DFT results

zinc-blende ZnS / PBEsol / E_form -0.83 eV atom⁻¹ [observed: formation enthalpy = -206 kJ/mol (zincblende, 298.15 K)]